Within r²SCAN+D3(BJ), Xe (space group P63/mmc) is found to have a reciprocal of the direction-averaged inverse hole effective mass of 1.678 m_e, a GH of 1.84 GPa, a Young's modulus (Voigt–Reuss–Hill average) of 4.57 GPa, a stiffness matrix element C11 of 5.66 GPa and a stiffness matrix element C12 of 2.03 GPa.